{"formula": "orthorhombic BaAl2HfO6", "sg": "Imm2, #44", "xc": "DFT-PBEsol", "calculated smallest direct gap [eV]": 3.894}
{"formula": "B2NAs", "sg": "P-4m2", "case": "+0.5% biaxial strain in the (110) plane", "xc": "rSCAN", "remark": "doubtful: the gap is so narrow that the bands may be crossed or inverted", "calculated smallest direct gap [eV]": 0.145}
{"formula": "rhombohedral Sc3BiO6", "sg": "R3, #146", "case": "+1.5% uniaxial strain along [0001]", "xc": "DFT-HSE06", "calculated smallest direct gap [eV]": 4.261}
{"formula": "19H-silicon carbide", "sg": "P3m1, #156", "xc": "DFT-PBE", "calculated smallest direct gap [eV]": 3.330, "observed": "SiC (3C, F-43m): smallest direct gap = 6.0 eV (298 K)"}